DFT results

Compound  System  Theory  Remark  Ground-state IAO charge of S [e]
SiO2 on the polar faces of GaN  added S atom (bonded to 3 Ga at 2.22 to 2.25 Å; 0.4 Å into the GaN from the interface at the N face (000-1) of GaN) at an N dangling bond (backed by three Ga) with S in place of the N (charge 0; 0.4 Å into the GaN from the interface at the N face (000-1) of GaN) in a stack  HSE06  one small model of the interface  -0.14